Calculated properties

compound & space group & method & colour CIELAB (L*) & colour CIELAB (a*) & colour CIELAB (b*) & colour CIELAB (C*) \\
\hline
CaY4Pd5 & P4/mmm & r²SCAN & 78 & 4 & 18 & 19 \\
CCaInLa$_2$ & P4/mmm, No. 123 & r²SCAN & 74 & -5 & 1 & 5 \\
Cu$_2$Ga & P$\bar{6}$2m, No. 189 & r²SCAN & 80 & 2 & -5 & 5 \\
Al$_{14}$Ta & P4$_2$/mnm, No. 136 & r²SCAN & 90 & 1 & -1 & 1 \\
PdSc$_2$ & P$\bar{6}$2m, No. 189 & r²SCAN & 69 & 2 & -1 & 2 \\
OSb$_3$Sr$_4$Tl & I4/mcm, No. 140 & r²SCAN+rVV10 & 67 & 7 & 2 & 7 \\
Pd1 Rh1 Sr6 & C2/m & r²SCAN+rVV10 & 80 & -2 & 14 & 15 \\
Al$_3$Mg$_3$NiSi$_2$ & P$\bar{6}$2m, No. 189 & r²SCAN & 82 & 6 & 1 & 6 \\
TaW$_3$ & Cmcm, No. 63 & r²SCAN & 78 & 3 & 2 & 4 \\
Li2La2Rh4B & I4/mmm & r²SCAN & 76 & 1 & -3 & 3 \\
CCuLa & C2/m, No. 12 & r²SCAN & 72 & 4 & 8 & 9 \\
Si$_4$Tb$_2$Ti$_3$ & P4$_1$2$_1$2, No. 92 & r²SCAN & 74 & -1 & 3 & 3 \\
Au$_2$La$_3$Ni$_7$ & R$\bar{3}$m, No. 166 & r²SCAN & 79 & 2 & 2 & 3 \\
Ca2Ir2ZnAl3 & Cm & r²SCAN & 78 & 3 & 7 & 8 \\
CrSi$_4$W & P4/mmm, No. 123 & r²SCAN & 74 & -1 & -2 & 3 \\
Ag$_2$Au$_4$Zn$_5$ & P2/m, No. 10 & r²SCAN & 90 & -1 & 4 & 4 \\
HfNi5 & F-43m & r²SCAN & 83 & 0.00 & 8 & 8 \\
AgNi$_4$Pt$_5$ & P4/mmm, No. 123 & r²SCAN & 85 & 1 & 2 & 2 \\
HPTi & P$\bar{6}$m2, No. 187 & r²SCAN & 79 & -2 & 9 & 9 \\
Al$_3$Ga$_4$ & P6$_3$/m, No. 176 & r²SCAN & 94 & 1 & -1 & 2 \\
SeSiTe & C2/m, No. 12 & r²SCAN+rVV10 & 62 & 9 & 18 & 20 \\
Mn$_2$Ta$_3$W & P4/mmm, No. 123 & r²SCAN & 80 & 0.00 & 0.00 & 1 \\
AsBaGeIr$_2$ & I4mm, No. 107 & r²SCAN & 73 & 7 & 8 & 11 \\
CuRu$_2$Sc$_4$Zn & R$\bar{3}$m, No. 166 & r²SCAN & 75 & -5 & 3 & 5 \\